Simulation summary

DFT (r2SCAN) predicts that Sn on Si's site in MoSi2 (space group I4/mmm) (rich limits set by the pure elements or spontaneous vacancies, ignoring other compounds) (remark: not checked against measurements; may not be converged with the cell's size) has an E_sol(Sn), Mo-rich, μ_Sn = E_bulk(Sn) of 1.31 eV and an E_sol(Sn), Si-rich, μ_Sn = E_bulk(Sn) of 2.01 eV. PBE0-D3(BJ) on r²SCAN+rVV10 geometries predicts that one Ar atom in non-crystalline ZrO2 (lowest-energy site in one cell, centered 1.65 Å from the nearest atom of the pristine glass, shortest contact Ar–O 2.69 Å) (remark: not checked against measurements; a learned potential made the glass; bonds of the glass change) has an insertion energy (from the gas phase, negative when bound) of 1.96 eV. DFT (r2SCAN) predicts that interstitial W (W_i) in NbC (space group Fm-3m) (remark: not checked against measurements) has a solution energy of W relative to bulk W of 10.14 eV. PBEsol on rescaled r²SCAN geometries gives the V_Si–C complex in RuSi (space group Pm-3m) (C uptake from CH4 with H2 evolution, at a site bordered by 1 Si and 4 Ru, counting the cost of creating the vacancy by moving one Si to its elemental phase) (remark: not checked against measurements) an energy of solution ΔE_sol (ZPE not included) of 4.65 eV and a heat of solution with the ZPE correction calculated in r2SCAN of 4.11 eV.